Formula & Case & Theory & Einstein frequency along the stiffest axis (all other atoms fixed) [cm-1] & Second-highest vibrational wavenumber from the single-atom partial Hessian (all other atoms frozen) [cm-1] & Single-atom vibrational frequency in the softest direction with all other atoms frozen [cm-1] \\
\hline
Ge & H-C pair (H$_\text{i}$–C$_\text{Ge}$), at the measured lattice, charge 0, C3v symmetry, atom: the defect's H, with 1 C as neighbours & DFT-r2SCAN & 2583 & 913 & 913 \\